Computed values

1. V5Si (space group Cmmm), (010) surface, 18.3 Å film: HSE12s calculated band gap 0.00 eV
2. LaRhSi2 (space group P21/m): LDA calculated band gap 0.00 eV; vs experiment: LaRhSi2 (oC16 (CeNiSi2 type), Cmcm): band gap = 0 eV (a metal, no gap)
3. Hg4Zn3Cd3S6Te4 (space group Cm): r²SCAN calculated band gap 0.00 eV
4. (110) MgScRhZn surface (space group F-43m), 6.8 Å film: HSE06 calculated band gap 0.00 eV